Computed values

## intermediate formed when TaF5 undergoes gas-phase ligand exchange with In(CH3)3 to yield Ta(CH3)F4 and In(CH3)2F, singlet, with both the old and the new bonds
ωB97X-D3(BJ) results
Ta-F distance (bond that the reaction breaks): 2.00 Å
Ta-F Mayer bond order (bond that the reaction breaks): 0.64
In-C distance (bond that the reaction breaks): 2.39 Å
In-C Mayer bond order (bond that the reaction breaks): 0.42
Ta-C distance (bond that the reaction forms): 2.36 Å
Ta-C Mayer bond order (bond that the reaction forms): 0.68